Hg$_4$SnSe$_4$Te (space group R3m) was studied in rev-vdW-DF2, where its formation energy equals -0.15 eV/atom.